First-principles data

formula, symmetry, case, theory, density of electronic states g(E) within roughly 0.2 eV on either side of the Fermi level [states/eV per atom]
theta-TaN, "P-6m2, hexagonal", "(11-20) face, 7.3 Å film", r2SCAN meta-GGA, 0.490
GaAuTe2, "R3m, rhombohedral", -, GGA-PBE, 0.271